adsorbate-free (111) surface of CoSi₂ with Si/Co/Si as its top three atomic layers, I atom (bonded to Si) of intact adsorbed SiI4, 0.91 nm⁻² coverage | PBEsol ΔSCF on r²SCAN+rVV10 geometries (remark: not checked against measurements; at best metastable, as a reacted form is lower; a charge-transfer final state, so the main line may lie higher) | ΔBE(I 3d5/2) vs. I bonded to Si in SiI₄(g) (adsorbate-free surface work function Φ added) -1.82 eV